Simulation summary

According to HSE, nickel subselenide (space group Cmcm) has a theoretical band gap of 0.00 eV. According to HSE, Hf2MnPt9 (space group P4/mmm) has a theoretical band gap of 0.00 eV. At the HISS level, La2Pd4Al3Si (space group P-4m2) (with the lattice vectors of La2Pd4Ga3Si) shows a theoretical band gap of 0.00 eV. According to GGA-PBEsol, KIrSe2 (space group P-3m1) has a theoretical band gap of 0.92 eV. At the HSE level, Ac2CrAlO6 (space group P4/mmm) (remark: not the ground state) shows a theoretical band gap of 3.72 eV. At the HSE level, Hg3Zn2STe4 (space group R3m) shows a theoretical band gap of 0.27 eV. According to GGA-PBEsol, Ti2Mn2Pd2AlGe (space group P-4m2) has a theoretical band gap of 0.00 eV. According to GGA-PBEsol, Na2AlH5 (space group P4/mmm) ((110) in-plane biaxial strain of +3.6%, no out-of-plane cell relaxation) has a theoretical band gap of 1.61 eV. At the GW (G0W0@PBEsol) level, YIn5AlN7 (space group R3m) (biaxial ε∥ = -1%, (0001) plane) shows a theoretical band gap of 1.26 eV. At the vdW-DF-cx level, Mn3Pd7 (space group C2/m) (nonmagnetic calculation) shows a theoretical band gap of 0.00 eV. According to HSE, NbAu5 (space group Cmmm) (+2% biaxial strain in the (001) plane) has a theoretical band gap of 0.00 eV. At the HISS level, Sc3SnP2 (space group P63/mmc) shows a theoretical band gap of 0.00 eV. According to HSE, TiSn3S7Te (space group P3m1) (+2.4% uniaxial strain along [11-20]) has a theoretical band gap of 0.00 eV. At the HSE level, Ba2Sr2Se3Te (space group I4/mmm) (at 2 GPa) shows a theoretical band gap of 2.54 eV. At the HSE level, orthorhombic tridymite (SiO2) (space group C2221) (+1.8% shear strain between [001] and [100]) shows a theoretical band gap of 7.40 eV. In the lab, unstrained SiO2 (quartz, P3121) shows a band gap of 9.0 eV (approximate). According to HSE, WMoSe6 (space group P3m1) has a theoretical band gap of 0.00 eV.